Computed values

According to r2SCAN, Sc4Pt2AgAu in R-3m has a ΔHf of -0.95 eV/atom. According to r2SCAN, RhIrZnSn in F-43m has an interband ε2 at 0.5 eV of 23, an interband ε2 at 0.75 eV of 25, an interband ε2 at 1 eV of 22, an interband ε2 at 1.25 eV of 20, an interband ε2 at 1.5 eV of 18 and an interband ε2 at 2 eV of 16. According to r2SCAN+rVV10, Tl3Cu3Ta2S8 in C2 has a calculated minimum direct band gap of 2.23 eV and a calculated band gap including spin-orbit coupling of 1.73 eV. According to r2SCAN, orthorhombic Co6Al5Si in Cmmm has a n(Co 3d) per atom summed over filled states of 8.1, a centroid of the occupied Co 3d PDOS (EF = 0) of -2.14 eV, a n(Al 3p) per atom summed over filled states of 2.3, a centroid of the occupied Al 3p PDOS (EF = 0) of -4.62 eV, a n(Si 3p) per atom summed over filled states of 2.9 and a centroid of the occupied Si 3p PDOS (EF = 0) of -5.12 eV. According to r2SCAN, tin-119 Mössbauer spectra of tetragonal ScSnNbO6 in P42nm has a Sn Mössbauer shift δ (w.r.t. CaSnO3 or SnO2) of 0.05 mm/s, a Sn Mössbauer ΔEQ of 0.37 mm/s, a principal EFG component Vzz at the Sn site of -4.42 ×10²¹ V/m² and an asymmetry parameter of the electric field gradient at Sn of 0.00. At the r2SCAN level, monoclinic Ca4Rh2Zn3 in C2/m shows a second-order elastic constant C44 of 27.3 GPa, a second-order elastic constant C55 of 21.0 GPa, a second-order elastic constant C66 of 28.3 GPa, a second-order elastic constant C15 of -4.1 GPa, a second-order elastic constant C25 of -4.7 GPa and a second-order elastic constant C35 of 6.0 GPa. According to r2SCAN, tetragonal SrAg12 in I4/mmm has an interband ε2 at 0.5 eV of 97, an interband ε2 at 0.75 eV of 63, an interband ε2 at 1 eV of 38, an interband ε2 at 1.25 eV of 16, an interband ε2 at 1.5 eV of 9.6 and an interband ε2 at 2 eV of 4.1. According to r2SCAN, trigonal BaNpTiO6 in P-31c has an average volume per atom of 16.1 A^3/atom. At the r2SCAN+rVV10 level, La6Ge2AsSe3 in C2/m shows a 450 nm reflectance of 32 %, a 550 nm reflectance of 28 %, a 633 nm reflectance of 29 % and a 650 nm reflectance of 29 %. According to r2SCAN, tetragonal CaMgIn3 in I-4m2 has a (ρλ)_max (worst transport axis) of 43.0 ×10⁻¹⁶ Ω m². According to r2SCAN+rVV10, rhombohedral NaUSb2S6 in R3 has an electron effective mass m* of 7.90 m_0. According to r2SCAN shifted to the HSE06 gap, Bi2Cu2HfO4Se2 in I4/mmm has a no(589 nm) of 3.76 and a n (E ∥ c, λ = 589 nm) of 3.64. According to r2SCAN+U, CrTa2O6 in P42/mnm has a (ρλ)_max (worst transport axis) of 112 ×10⁻¹⁶ Ω m² and a transport spin polarisation of 100 %. At the r2SCAN+rVV10 level, trigonal Na3InCl6 in P-31c shows a K/G of 2.55, a P-wave velocity VP of 3.64 km s⁻¹, a transverse sound velocity of 1.85 km s⁻¹, an average sound speed v_avg of 2.07 km s⁻¹, a TD of 211 K and a minimum lattice thermal conductivity κ_min of 0.48 W m-1 K-1. According to r2SCAN, monoclinic Ca2Mg3Cu4 in C2/m has an average Bader volume of Ca of 15.3 Å3, an average Bader volume of Mg of 9.1 Å3 and an average Bader volume of Cu of 30.0 Å3. At the r2SCAN+rVV10 level, monoclinic Sr6RhPd in C2/m shows a principal EFG component Vzz at the Rh site of -0.47 ×10²¹ V/m², an asymmetry parameter of the electric field gradient at Rh of 0.85, a principal EFG component Vzz at the Pd site of -1.70 ×10²¹ V/m², an asymmetry parameter of the electric field gradient at Pd of 0.58, a magnitude of CQ(Pd) of 27.1 MHz and a frequency of the uppermost Pd NQR line of 7.69 MHz.